Ti3BO (Cmcm, no. 63) by r²SCAN → formation energy -1.49 eV/atom
intermetallic RbPd2 (Cmcm, no. 63) by r²SCAN → formation energy -0.03 eV/atom
La3NTe (Cmcm) by r2SCAN+rVV10 → formation energy -1.31 eV/atom
Nb2TeBr3 (P-1) by r2SCAN+D4 → formation energy -0.94 eV/atom